Calculated properties

When InGa₅NPSb₄ (space group Pmm2, orthorhombic) is calculated with PET-OMat-S (machine-learned potential), the elastic-constant Debye temperature T_D is 272.6 K.
When YPdRhGe₂ (space group I4̄m2, tetragonal) is calculated with PET-OMat-S (machine-learned potential), the lowest zone-center optical phonon frequency (negative if imaginary) is 106.8 1/cm.
We ran DFT (PBEsol) on BaMg₂P₂O₈ (space group P3̄, trigonal) and found that its static dielectric constant is 8.
When Ba₂V₃O₉ (space group P2₁, monoclinic) (under uniaxial strain of +2.25% in the [001] direction) is calculated with HSEsol, the largest single-site spin moment (m_max) is 0.772 μ_B.